Calculated properties

compound  symmetry  system  method  result
ordered Al0.5Ga0.5N  Pca21, No. 29  (100) surface, film thickness 11.0 Å  PBE  average nearest-neighbor distance 1.865 Å; film thickness (nucleus to nucleus) 9.100 Å; separation of the closest pair of atoms 1.774 Å
ordered Sn0.5Ge0.5Se  Pmc21, No. 26  atomically thin sheet, 3L  rev-vdW-DF2  average nearest-neighbor distance 2.640 Å; vertical distance between the top and bottom atoms 14.10 Å; average spacing between adjacent layers 5.635 Å